{"formula": "bare Mo(110) surface", "case": "surface Mo atom (bonded to H and 10 Mo, and to O of the adsorbate; 0.1 Å above the adsorbate-free surface's top heavy atom) beside reacted MeOH (split into CH3O (on Mo) and H (on Mo)), adsorption density 0.89 nm⁻²", "xc": "r2SCAN+rVV10", "remark": "other products may be lower", "bonded Mo–H distance [Å]": 1.92, "smallest bond length d(Mo–Mo) [Å]": 2.69, "d_max(Mo–Mo) [Å]": 3.13, "substrate–adsorbate bond distance d(Mo–O) [Å]": 2.21}